[r2SCAN] Mg3YSb5Se6S6 (Cm), (10-1) face: surface energy γ = 0.2 J m-2